Simulation summary

Q: What does r2SCAN give for FePdPt [I4mm]?
A: The density is 13.87 g/cm³, the energy above competing phases is 10 meV/atom, the cohesive energy is 5.06 eV/atom and the states at Fermi level is 0.58 per eV per atom.

Task: estimate the r2SCAN result for Ru2Cu3 [P2/m].
Answer: density 10.56 g/cm³, energy above competing phases 28 meV/atom, cohesive energy 4.83 eV/atom and states at Fermi level 0.51 per eV per atom

Task: estimate the r2SCAN result for ordered In0.6Al0.4N [P2_1].
Answer: density 5.87 g/cm³, energy above competing phases 24 meV/atom and cohesive energy 4.52 eV/atom

Q: What does r2SCAN give for Ca12La3SmO14 [P4mm]?
A: The density is 4.48 g/cm³, the energy above competing phases is 27 meV/atom and the states at Fermi level is 0.06 per eV per atom.

Task: estimate the r2SCAN result for La2NbO5 [C2/m].
Answer: density 6.01 g/cm³, energy above competing phases 184 meV/atom and cohesive energy 6.85 eV/atom

Q: What does r2SCAN+rVV10 give for BiMo2O7(O3) [P2_1/m]?
A: The density is 5.10 g/cm³, the energy above competing phases is 133 meV/atom and the cohesive energy is 4.76 eV/atom.

Task: estimate the r2SCAN result for Ru2SiO6 [P2_1].
Answer: density 5.44 g/cm³, energy above competing phases 73 meV/atom, cohesive energy 5.54 eV/atom and states at Fermi level 0.25 per eV per atom

Q: What does r2SCAN give for CsLi2As [I4_1/amd]?
A: The density is 2.47 g/cm³, the energy above competing phases is 152 meV/atom and the cohesive energy is 2.24 eV/atom.

Q: What does r2SCAN give for Hf3Ti2N6 [C2/m]?
A: The density is 9.40 g/cm³, the energy above competing phases is 115 meV/atom, the cohesive energy is 6.98 eV/atom and the states at Fermi level is 0.29 per eV per atom.

Task: estimate the r2SCAN result for CaSO4 [P3121].
Answer: density 3.01 g/cm³, energy above competing phases 41 meV/atom and cohesive energy 5.08 eV/atom
Measurements on CaSO4 (CaSO4 II (anhydrite), Cmcm) find a density of 2.96 g/cm³. Measurements on CaSO4 (Cmcm) find a cohesive energy of 2887.8 kJ/mol (298 K, enthalpy of atomisation at 298.15 K).

Task: estimate the r2SCAN result for Y7B3 [Pmmm].
Answer: density 4.56 g/cm³, energy above competing phases 58 meV/atom, cohesive energy 4.97 eV/atom and states at Fermi level 0.78 per eV per atom

Task: estimate the r2SCAN result for WBO4 [I4_1/amd].
Answer: density 8.09 g/cm³, energy above competing phases 104 meV/atom and cohesive energy 6.52 eV/atom

Task: estimate the r2SCAN result for SrVO3F [P21/m].
Answer: density 3.77 g/cm³, energy above competing phases 28 meV/atom and cohesive energy 5.79 eV/atom

Task: estimate the r2SCAN+rVV10 result for corundum-type gallia (NSP calculation).
Answer: density 6.50 g/cm³ and cohesive energy 5.06 eV/atom
When Ga2O3 (C2/m) is measured, the cohesive energy is 4.94 eV per atom (heats of formation). When Ga2O3 (α, R-3c) is measured, the density is 6.44 g/cm³ (X-ray density).

Task: estimate the r2SCAN result for Co3In [P4/nmm].
Answer: density 8.19 g/cm³, energy above competing phases 44 meV/atom, cohesive energy 4.10 eV/atom and states at Fermi level 0.65 per eV per atom

Task: estimate the r2SCAN+U result for TiTcO4 [I4_1md].
Answer: density 5.38 g/cm³